First-principles data

crystal & space group & case & theory & remark & transition level above valence band (-1/-3) [eV] \\
\hline
monoclinic ordered Hf$_{0.5}$Zr$_{0.5}$O$_2$ & Pc, monoclinic & Mg-Al pair (Mg$_{Hf}$–Al$_{Hf}$), an ordered alloy & PBE0 & the host may rearrange around Al_Hf–Mg_Hf(-1) & 2.19 \\